{"formula": "ScMgPt2Al", "sg": "I-4m2", "xc": "GGA-PBEsol", "formation energy from the elements [eV per atom]": -0.82}
{"formula": "ScZrRuCu", "sg": "P4mm", "xc": "MACE-MPA-0 (machine-learned potential)", "formation energy from the elements [eV per atom]": -0.44}
{"formula": "Hf2ZnN", "sg": "P6_3/mmc", "xc": "HSE06 hybrid DFT", "remark": "doubtful: it includes the strain energy of another functional's geometry", "formation energy from the elements [eV per atom]": -0.99}
{"formula": "Rb2CdSnBr6", "sg": "R3", "xc": "PET-MAD-S 1.6 (machine-learned potential)", "formation energy from the elements [eV per atom]": -1.49}
{"formula": "PtClBr3", "sg": "Cc", "xc": "GGA-PBEsol", "remark": "doubtful: it includes the strain energy of another functional's geometry", "formation energy from the elements [eV per atom]": -0.49}
{"formula": "Sn3MgO4", "sg": "Amm2", "xc": "rVV10", "formation energy from the elements [eV per atom]": -1.68}
{"formula": "AlGeS2", "sg": "R-3m", "xc": "OFR2", "formation energy from the elements [eV per atom]": -0.60}
{"formula": "BeCd3Te2Se2", "sg": "Cmm2", "xc": "HSE06 hybrid DFT", "formation energy from the elements [eV per atom]": -0.63}
{"formula": "Ga5NAs4", "sg": "Imm2", "xc": "PET-OMat-S (machine-learned potential)", "formation energy from the elements [eV per atom]": -0.24}
{"formula": "ScIr2CuB2", "sg": "Cmmm", "xc": "PET-OMat-S (machine-learned potential)", "formation energy from the elements [eV per atom]": -0.42}
{"formula": "Ta4NiPd5", "sg": "Cmmm", "xc": "r2SCAN meta-GGA", "formation energy from the elements [eV per atom]": -0.27}
{"formula": "LaZrN2", "sg": "R-3m", "xc": "HSE06 hybrid DFT", "remark": "doubtful: it includes the strain energy of another functional's geometry", "formation energy from the elements [eV per atom]": -1.63}
{"formula": "GePb5C2", "sg": "Pmm2", "xc": "HSE06 hybrid DFT", "formation energy from the elements [eV per atom]": 0.96}
{"formula": "Sn2WMoS8", "sg": "P3m1", "xc": "rVV10", "formation energy from the elements [eV per atom]": -0.47}
{"formula": "SSe2", "sg": "P4_12_12", "xc": "r2SCAN meta-GGA", "formation energy from the elements [eV per atom]": 0.34}
{"formula": "CoNiSn4", "sg": "R-3m", "xc": "RPA@r²SCAN", "formation energy from the elements [eV per atom]": -0.14}
{"formula": "TiTaHfRu3", "sg": "P3m1", "xc": "PET-MAD-S 1.6 (machine-learned potential)", "formation energy from the elements [eV per atom]": -0.70}
{"formula": "BaAu2P4", "sg": "I4/mmm", "xc": "HSE06 hybrid DFT", "formation energy from the elements [eV per atom]": -0.40}
{"formula": "CaCu2GaSi", "sg": "I4mm", "xc": "PET-OMat-S (machine-learned potential)", "formation energy from the elements [eV per atom]": -0.35}
{"formula": "HfPdAl2", "sg": "P4/mmm", "xc": "GGA-PBEsol", "formation energy from the elements [eV per atom]": -0.60}
{"formula": "Pb2Ge3C", "sg": "Cm", "xc": "DFT-LDA", "remark": "doubtful: it includes the strain energy of another functional's geometry", "formation energy from the elements [eV per atom]": 0.59}
{"formula": "VNi", "sg": "P4/mmm", "xc": "r2SCAN meta-GGA", "formation energy from the elements [eV per atom]": -0.18}
{"formula": "Si5CGe4", "sg": "I-4m2", "xc": "HSE06 hybrid DFT", "formation energy from the elements [eV per atom]": 0.23}
{"formula": "SnPbGe2", "sg": "Pmc2_1", "xc": "HSE06 hybrid DFT", "formation energy from the elements [eV per atom]": 0.17}